At the rev-vdW-DF2 level, the reaction CoH(PF3)4(g) + AlH3(N(CH3)3)(g) → CoAl(s) + N(CH3)3(g) + 4 PF3(g) + 2 H2(g) (remark: this method missed its lab check, putting depositions too far uphill) shows a ΔE_elec of reaction of 0.90 eV, a free energy change of the reaction at 200 °C, 1 bar of each gas of -2.87 eV, a free energy change of the reaction at 300 °C, 1 bar of each gas of -3.58 eV and a free energy change of the reaction at 400 °C, 1 bar of each gas of -4.29 eV.